First-principles data

[r2SCAN] Sc3Zn2Al [P-3m1]: density = 4.313 g/cm³, mean distance to the nearest neighbour = 2.877 Å, lattice constant a = 4.733 Å, lattice constant c = 5.807 Å, mean distance from the Al site to its 8 nearest neighbours = 2.916 Å
[r2SCAN] ScCu2Sn3 [P6/mmm]: density = 6.760 g/cm³, mean distance to the nearest neighbour = 2.822 Å, lattice constant a = 6.062 Å, lattice constant c = 4.077 Å, mean distance from the Sn site to its 8 nearest neighbours = 2.859 Å
[r2SCAN] Ti3W2Si2C7 [R3m]: density = 6.316 g/cm³, mean distance to the nearest neighbour = 1.964 Å, lattice constant a = 3.213 Å, lattice constant c = 57.47 Å, mean distance from the W site to its 4 nearest neighbours = 2.022 Å
[r2SCAN] Ag [Fm-3m], +1% axial strain in the [110] direction: density = 10.33 g/cm³, mean distance to the nearest neighbour = 2.899 Å, shortest distance from Ag to its first shell of neighbours = 2.899 Å, longest distance from Ag to its first shell of neighbours = 2.931 Å, mean transverse strain = -0.359 %; vs lab value: unstrained Ag (cubic close-packed, Fm-3m): density 10.5 g/cm³
[PBEsol] WNbO4 [Imm2]: density = 5.711 g/cm³, mean distance to the nearest neighbour = 1.904 Å, lattice constant a = 4.109 Å, lattice constant b = 6.745 Å, lattice constant c = 7.150 Å, mean distance from the Nb site to its 5 nearest neighbours = 1.987 Å
[r2SCAN] VB [I41/amd]: density = 5.721 g/cm³, mean distance to the nearest neighbour = 2.011 Å, lattice constant a = 2.988 Å, lattice constant c = 16.05 Å, shortest distance from V to another atom = 2.224 Å; vs lab value: VB (CrB type, Cmcm): density 5.44 g/cm³ (pycnometry)
[r2SCAN] MgB2Se4 [I4/m]: density = 4.152 g/cm³, mean distance to the nearest neighbour = 2.161 Å, lattice constant a = 7.228 Å, lattice constant c = 5.539 Å, mean distance from Se to its 2 nearest neighbours = 2.072 Å
[HSE06] Rb3Cr3Te5S [Cm]: density = 5.071 g/cm³, mean distance to the nearest neighbour = 2.873 Å, lattice constant a = 7.061 Å, lattice constant b = 12.24 Å, lattice constant c = 8.544 Å, β of the conventional cell = 106.2 °
[r2SCAN] Mg2PdH4 [I4/mmm]: density = 4.143 g/cm³, mean distance to the nearest neighbour = 1.829 Å, lattice constant a = 3.131 Å, lattice constant c = 13.01 Å, mean distance from the Mg site to its 4 nearest neighbours = 1.985 Å
[r2SCAN] LaYRu2Ge2Si4 [Amm2]: density = 6.292 g/cm³, mean distance to the nearest neighbour = 2.503 Å, lattice constant a = 6.000 Å, lattice constant b = 5.984 Å, lattice constant c = 10.11 Å, mean distance from La to its 17 nearest neighbours = 3.291 Å
[HSE06] rock-salt ZnO [Fm-3m], +0.5% uniaxial strain along [001]: density = 6.912 g/cm³, mean distance to the nearest neighbour = 2.133 Å, shortest distance from Zn to its first shell of neighbours = 2.133 Å, longest distance from Zn to its first shell of neighbours = 2.148 Å, mean transverse strain = -0.185 %; vs lab value: unstrained ZnO (rock salt, Fm-3m): density 6.91 g/cm³
[r2SCAN] ScZrCo4 [F-43m]: density = 7.835 g/cm³, mean distance to the nearest neighbour = 2.539 Å, lattice constant a = 6.806 Å, mean distance from the Zr site to its 16 nearest neighbours = 2.854 Å